Calculated properties

Li2CaLa3Co3Cu3 (C2) / hybrid DFT (HSE06) (remark: doubtful: the cell and its end members may not have kept one structure) / E_mix (ref. CaLaCoCu and LiLaCoCu, both Amm2) -3.430 meV/atom
LiCa2La3Co3Cu3 (C2) / optB88-vdW (remark: doubtful: it includes the strain energy of another functional's geometry) / E_mix (ref. CaLaCoCu and LiLaCoCu, both Amm2) 13.45 meV/atom